First-principles data

Task: estimate the r²SCAN+rVV10 with HSE06 band edges result for indium monoselenide (0001) [P63/mmc] deposited on rhombohedral molybdenum disulfide (0001).
Answer: valence band offset of InSe with respect to MoS2 0.0184 eV and conduction band offset of InSe with respect to MoS2 -0.271 eV